Simulation summary

| crystal | space group | method | remark | net magnetic moment [μB/atom] |
|---|---|---|---|---|
| VKRb$_2$O$_4$ | P2$_1$/m | r²SCAN | - | 0.00 |
| Fr2GeH6 | Fm-3m | r²SCAN | - | 0.00 |
| cubic AlLaO$_3$ | Pm$\bar{3}$m | GGA-PBE | - | 0.00 |
| TaCuRb$_2$S$_4$ | F222 | r2SCAN+rVV10 | - | 0.00 |
| Mn2PtBe3 | P63/mmc | GGA-PBE | - | 0.00 |
| Cu$_4$Zr$_3$Si$_6$ | I4/mmm | GGA-PBE | - | 0.00 |
| C14 Mn$_2$Zr | P6$_3$/mmc | BEEF-vdW | the magnetic order is undecided | 0.48 |
| Lu2HfO5 | Cm | r²SCAN | - | 0.00 |
| ReClF3 | P4/nmm | r2SCAN+rVV10 | - | 0.00 |
| Rb4Sn | Im-3m | r²SCAN | - | 0.00 |
| SCl$_4$ | I$\bar{4}$3m | PBE+D3 | - | 0.00 |
| NiAs-type TiAs | P63/mmc | GGA-PBE | - | 0.00 |